Calculated properties

GGA-PBE gives a neutral Ag vacancy in AgHgAsS3 [Cc] (36-atom cell) a cell spin magnetic moment of 0.988 Bohr magnetons and a largest atomic spin magnetic moment of 0.192 Bohr magnetons.

GGA-PBE gives a neutral missing calcium atom (6-fold site) in Ca<sub>3</sub>BN<sub>3</sub> [P4/mmm, #123] (28-atom host supercell) (remark: doubtful: the moment doesn't fit the electron count, so bands are partly filled on this k-mesh) a cell spin magnetic moment of 0.667 Bohr magnetons and a largest atomic spin magnetic moment of 0.102 Bohr magnetons.

SCAN gives a substitutional phosphorus impurity at the oxygen site (site 6 of 6) in ordered Hf<sub>0.25</sub>Zr<sub>0.75</sub>O<sub>2</sub> [Pmm2, #25] (substitution level 1/16) a cell spin magnetic moment of 1 Bohr magnetons and a largest atomic spin magnetic moment of 0.309 Bohr magnetons.

GGA-PBE gives a substitutional nitrogen impurity at the oxygen site (site 1 of 2) in SiCO<sub>4</sub> [C222<sub>1</sub>, #20] (N doping level: 12.5%) a cell spin magnetic moment of 1 Bohr magnetons and a largest atomic spin magnetic moment of 0.555 Bohr magnetons.

GGA-PBEsol predicts that Bi substituting for Ti in Li2TiSiO5 [P4/nmm] (1 in 4) has a cell spin magnetic moment of 0.999 Bohr magnetons and a largest atomic spin magnetic moment of 0.192 Bohr magnetons.

r2SCAN+D3(BJ) predicts that a substitutional arsenic impurity at the zinc site in ZnMg<sub>2</sub>SSe<sub>2</sub> [I-4m2, #119] (As doping level: 11.1%) has a cell spin magnetic moment of 1 Bohr magnetons and a largest atomic spin magnetic moment of 0.326 Bohr magnetons.

GGA-PBEsol gives a neutral native titanium interstitial in Ti<sub>2</sub>MgP<sub>2</sub>O<sub>10</sub> [P2<sub>1</sub>/c, #14] (30-atom host supercell) (remark: doubtful) a cell spin magnetic moment of 0.486 Bohr magnetons and a largest atomic spin magnetic moment of 0.289 Bohr magnetons.

GGA-PBE gives a substitutional silver impurity at the silicon site in ordered Ge<sub>0.5</sub>Si<sub>0.5</sub>O<sub>2</sub> [Cmmm, #65] (substitution level 1/4) (remark: doubtful: the moment doesn't fit the electron count, so bands are partly filled on this k-mesh) a cell spin magnetic moment of 0.500 Bohr magnetons and a largest atomic spin magnetic moment of 0.176 Bohr magnetons.

r2SCAN+D3(BJ)-ATM gives a neutral aluminum antisite on the arsenic site (next to 1 Al and 3 In) in ordered In<sub>0.4</sub>Ga<sub>0.4</sub>Al<sub>0.2</sub>As [R3m, #160] (40-atom host supercell) (remark: doubtful) a cell spin magnetic moment of 0.222 Bohr magnetons and a largest atomic spin magnetic moment of 0.022 Bohr magnetons.

GGA-PBE gives a substitutional nickel impurity at the aluminum site in TiAl<sub>2</sub>BaO<sub>6</sub> [R-3, #148] (substitution level 1/8) a cell spin magnetic moment of 0.999 Bohr magnetons and a largest atomic spin magnetic moment of 0.734 Bohr magnetons.

GGA-PBE gives a substitutional silicon impurity at the aluminum site (site 1 of 2) in ordered Sc<sub>0.25</sub>Al<sub>0.75</sub>N [Pmm2, #25] (Si doping level: 16.7%) (remark: doubtful) a cell spin magnetic moment of 0.088 Bohr magnetons and a largest atomic spin magnetic moment of 0.022 Bohr magnetons.

LDA predicts that a substitutional arsenic impurity at the selenium site in Mg<sub>3</sub>S<sub>2</sub>Se [P-3m1, #164] (substitution level 1/4) (remark: doubtful: the moment doesn't fit the electron count, so bands are partly filled on this k-mesh) has a cell spin magnetic moment of 0.555 Bohr magnetons and a largest atomic spin magnetic moment of 0.156 Bohr magnetons.

r²SCAN gives Se substituting for Sb in Al4SbAs3 [P-43m] (1 in 4) (remark: doubtful) a cell spin magnetic moment of 0.091 Bohr magnetons and a largest atomic spin magnetic moment of 0.001 Bohr magnetons.

GGA-PBE predicts that a substitutional hydrogen impurity at the oxygen site in manganese dioxide (MnO<sub>2</sub>) [P4<sub>2</sub>nm, #102] (substitution level 1/24) has a cell spin magnetic moment of 0.948 Bohr magnetons and a largest atomic spin magnetic moment of 2.601 Bohr magnetons.

GGA-PBE predicts that a neutral missing tin atom in ilmenite cadmium metastannate [R-3, #148] (40-atom host supercell) has a cell spin magnetic moment of 3.999 Bohr magnetons and a largest atomic spin magnetic moment of 0.400 Bohr magnetons.

GGA-PBEsol gives N substituting for O in Li8HfO6 [R-3] (8.33% N) a cell spin magnetic moment of 0.999 Bohr magnetons and a largest atomic spin magnetic moment of 0.500 Bohr magnetons.

r2SCAN+rVV10 gives a substitutional gallium impurity at the tin site in SnGeSiN<sub>4</sub> [P2<sub>1</sub>/m, #11] (substitution level 1/4) a cell spin magnetic moment of 1 Bohr magnetons and a largest atomic spin magnetic moment of 0.246 Bohr magnetons.

BLYP gives a substitutional carbon impurity at the nitrogen site in gamma-germanium nitride [Fd-3m, #227] (substitution level 1/16) (remark: doubtful) a cell spin magnetic moment of 0.499 Bohr magnetons and a largest atomic spin magnetic moment of 0.118 Bohr magnetons.

PBE+D3 gives Ga12SbTe8Se3 [P3] (far pair) (remark: doubtful) a cell spin magnetic moment of 0.249 Bohr magnetons and a largest atomic spin magnetic moment of 0.024 Bohr magnetons.

GGA-PBE predicts that Cu substituting for Mn in MnHfO3 [R3c] (1 in 8) has a cell spin magnetic moment of 4 Bohr magnetons and a largest atomic spin magnetic moment of 4.359 Bohr magnetons.

RPBE+U predicts that a substitutional magnesium impurity at the lithium site (site 1 of 2) in ordered LiTa<sub>0.5</sub>Nb<sub>0.5</sub>O<sub>3</sub> [R3, #146] (substitution level 1/8) (remark: doubtful) has a cell spin magnetic moment of 0.000 Bohr magnetons and a largest atomic spin magnetic moment of 0.000 Bohr magnetons.

GGA-PBE gives a substitutional antimony impurity at the selenium site in Hf<sub>3</sub>S<sub>4</sub>Se<sub>2</sub> [P-3m1, #164] (substitution level 1/8) (remark: doubtful: the moment doesn't fit the electron count, so bands are partly filled on this k-mesh) a cell spin magnetic moment of 0.556 Bohr magnetons and a largest atomic spin magnetic moment of 0.107 Bohr magnetons.

HSE predicts that a substitutional niobium impurity at the tin site (next to 6 Se) in ordered SnS<sub>0.5</sub>Se<sub>1.5</sub> [P3m1, #156] (substitution level 1/8) has a cell spin magnetic moment of 1 Bohr magnetons and a largest atomic spin magnetic moment of 0.447 Bohr magnetons.

LDA predicts that a neutral native chlorine interstitial in B1 cesium chloride (32-atom host supercell) has a cell spin magnetic moment of 1 Bohr magnetons and a largest atomic spin magnetic moment of 0.418 Bohr magnetons.